{"compound": "HfPb2Si3N8", "space_group": "Pm", "method": "SevenNet-l3i5 (machine-learned potential)", "remark": "doubtful: the cell and its end members may not have kept one structure", "alloy formation enthalpy from the P-6 parent compounds Pb3Si3N8 and Hf3Si3N8 [meV atom⁻¹]": -8.468}